an adlayer of NH3 on Rh(100), 1.16 nm² cell / rev-vdW-DF2 / work function (6.9 per nm²): 2.31 eV / mean Bader charge per adsorbate (6.9 per nm²): 0.01 e
orthorhombic Cu3Al [Pmmn, #59], free-standing [001] nanowire (d = 0.64 nm), with the a axis shorter than b, 12 atoms per repeat, as Al3Cu9 / RPBE on rescaled r²SCAN geometries (remark: this method missed its lab check on elements' work functions; partly reconstructed from the ideal cut) / work function: 3.93 eV